Crystal; Method; Remark; Reaction energy with each species adsorbed separately [eV]
loss of Cl from Al(CH3CH(CH2)CH3)3Cl* to form Al(CH3CH(CH2)CH3)3* + Cl* on the NiAl(110) facet with a mixed aluminum–nickel top layer; optB88-vdW//rev-vdW-DF2; this method puts whole depositions too far uphill; 0.09